Calculated properties

With r2SCAN, we obtain for BaCd2Cl6 in P-31m a density of 3.57 g/cm3, an E_compound − E_competing phases of 27 meV/atom and a cohesive energy (E_coh) of 3.21 eV atom⁻¹.
With r2SCAN+U+rVV10, we obtain for V₃Mn₂O₈ in C2/m, no. 12 a density of 4.59 g/cm3 and an E_compound − E_competing phases of 22 meV/atom.